ordered In₀.₅Al₀.₅P (P4̄m2), point defect Pd_In by DD-RSH-CAM => distance from the Pd atom to its nearest neighbour, P (charge +1) 2.37 Å, displacement of the Pd atom from the lattice site (charge +1) 0.02 Å, distance from the Pd atom to its nearest neighbour, P (charge 0) 2.35 Å, displacement of the Pd atom from the lattice site (charge 0) 0.05 Å, distance from the Pd atom to its nearest neighbour, P (charge -1) 2.41 Å, displacement of the Pd atom from the lattice site (charge -1) 0.01 Å